Computed values

B6P2AsSb3 [P3m1], neutral B-on-Sb antisite (site 2 of 3), 48-atom cell, from the pure elements; DFT-PBEsol; energy of formation: 1.22 eV
ordered TaAs0.4P0.6 [P-6m2, No. 187], neutral P-on-As antisite, 30-atom cell, from the pure elements; DFT-r2SCAN; energy of formation: -0.68 eV
Mg2Sc3Pd3 [P63/mcm], neutral Pd-on-Sc antisite, 32-atom cell, from the pure elements; r2SCAN+SOC (remark: doubtful: it includes the strain energy of another functional's geometry); energy of formation: 0.46 eV
IrAgCu2Al4 [P3m1], neutral O interstitial, 32-atom cell, from the pure elements; DFT-r2SCAN; energy of formation: -2.48 eV